Simulation summary

RPBE ΔSCF on r2SCAN+rVV10 geometries predicts that a surface Ru atom (bonded to 6 Al and 4 Ru, and to S of the adsorbate; 0.1 Å above the adsorbate-free surface's top heavy atom; one of 2 alike) beside intact adsorbed H2S on pristine RuAl (110) facet (adsorption density 1.00 nm⁻²) (remark: its lab check passed, but had no case like this; at best metastable, as a reacted form is lower) has a ΔBE(Ru 3d5/2) vs. the substrate peak of 0.16 eV.